{"formula": "hexagonal Mn5Si3(0001) surface", "sg": "P63/mcm", "case": "top layer half a layer of Mn, then Mn3Si3", "xc": "r²SCAN", "workfunction [eV]": 3.46}
{"formula": "Mg4RhIrGe2(10-10) surface", "sg": "P-6m2", "case": "top layer half a layer of Ge, then Mg2Ir", "xc": "r²SCAN", "workfunction [eV]": 4.05}
{"formula": "TiMn2(0001) surface", "sg": "P63/mmc", "case": "top layer Ti, then 3 Mn", "xc": "r²SCAN", "workfunction [eV]": 3.27}
{"formula": "LaOs2Si2", "sg": "I4/mmm", "case": "(101) surface, ending in Si over Os", "xc": "r²SCAN", "workfunction [eV]": 4.74}
{"formula": "L12 Fe3Pt(100) surface", "sg": "Pm-3m", "case": "top layer FePt, then 2 Fe", "xc": "r²SCAN", "workfunction [eV]": 4.60}
{"formula": "LaMnNiGe2(103) surface", "sg": "I-4m2", "case": "top layer half a layer of Mn, then Ni", "xc": "r²SCAN", "workfunction [eV]": 3.54}
{"formula": "CaPd5P2(011) surface", "sg": "Immm", "case": "top layer Pd, then P", "xc": "r²SCAN", "workfunction [eV]": 4.50}
{"formula": "rock-salt HgSe(100) surface", "case": "top layer HgSe, then HgSe", "xc": "r²SCAN", "workfunction [eV]": 5.25}
{"formula": "Ba3Bi2O7", "sg": "I4/mmm", "case": "(110) surface, ending in half a plane of O over Ba3Bi2O3", "xc": "r²SCAN", "workfunction [eV]": 4.44}
{"formula": "ordered Zr0.25Ti0.75Sb(10-11) surface", "sg": "R3", "case": "top layer Ti, then Sb, Sb, Ti and Zr", "xc": "r²SCAN", "workfunction [eV]": 4.33}
{"formula": "RhB", "sg": "P63/mmc", "case": "(10-12) surface, ending in Rh over 2 B", "xc": "r²SCAN", "workfunction [eV]": 4.99}
{"formula": "Sr3Cu2Ga4(001) surface", "sg": "C2/m", "case": "top layer Ga, then Sr", "xc": "r²SCAN", "workfunction [eV]": 3.61}
{"formula": "ZrMoP(11-20) surface", "sg": "P-62m", "case": "top layer 2 Mo, then 3 P", "xc": "r²SCAN", "workfunction [eV]": 3.71}
{"formula": "SnBi3(11-20) surface", "sg": "R-3m", "case": "top layer SnBi, then 2 Bi", "xc": "r2SCAN+rVV10", "workfunction [eV]": 4.10}
{"formula": "ordered HgSe0.8S0.2(01-12) surface", "sg": "R3m", "case": "top layer Hg, then Se, Hg, Se, Hg and S", "xc": "r2SCAN+rVV10", "workfunction [eV]": 4.23}
{"formula": "V3GaN(010) surface", "sg": "Cmcm", "case": "top layer Ga, then 2 V", "xc": "r²SCAN", "workfunction [eV]": 4.59}